Computed values

| compound | space group | theory | calculated band gap [eV] |
|---|---|---|---|
| InMoS3 | P312, #149 | rev-vdW-DF2 | 0.81 |